{"formula": "wurtzite GaN", "sg": "P63mc", "case": "Ca on Ga's site next to Cd on Ga's site, charge +1, spin 3/2, about C1 symmetry, nucleus: Ga with 4 N at 1.92 to 1.96 Å, 1.96 Å from the atom with the most spin, the lower in isotropic coupling's size of 2 such", "xc": "DD-PBE0 on HSE06 geometries", "remark": "a state with opposed spins is lower; the ground state is unsure", "⁶⁹Ga quadrupolar coupling constant CQ [MHz]": 21.0, "Voronoi spin population of the atom [electrons]": -0.007}